Computed values

crystal & symmetry & functional & CIELAB lightness & CIE a* & CIE b* & chroma (C*_ab) \\
\hline
tetragonal FeNiPt₂ & P4/mmm & r2SCAN & 84 & 1 & -4 & 4 \\
cubic LaPtAuIn & F4̄3m & r2SCAN & 78 & 11 & 21 & 23 \\
FeRhIr2 & P4/mmm & r2SCAN & 89 & 1 & 1 & 1 \\
tetragonal Mn₂AsO₆ & P4₂/mnm & r2SCAN+U & 49 & -11 & 3 & 11 \\